transition-state theory on r2SCAN+rVV10 gives an isolated Al adatom at an Zn-alloyed A-type step edge on Al(111) (Zn in alternate edge sites) (remark: this method missed its lab check on barriers; the adatom is metastable, as it's lower once it enters or rearranges the surface; the added element's arrangement is assumed; only a scale, as the barrier is under 3 kT) a rate per path of hopping on the terrace (25 °C) of 9.3e+11 s⁻¹, a rate per path of hopping on the terrace (100 °C) of 1.2e+12 s⁻¹, a rate per path of hopping on the terrace (250 °C) of 1.5e+12 s⁻¹ and a rate per path of hopping on the terrace (400 °C) of 1.7e+12 s⁻¹. transition-state theory on RPBE with r2SCAN+rVV10's prefactor gives an isolated Nb adatom at a close-packed step edge of Pt(100) (remark: the same calculation in r2SCAN+rVV10 missed its lab check on barriers; the adatom is metastable, as it's lower once it enters or rearranges the surface) a rate per path of hopping on the terrace (25 °C) of 2.4e-17 s⁻¹, a rate per path of hopping on the terrace (100 °C) of 1.7e-11 s⁻¹, a rate per path of hopping on the terrace (250 °C) of 8.2e-05 s⁻¹ and a rate per path of hopping on the terrace (400 °C) of 0.42 s⁻¹.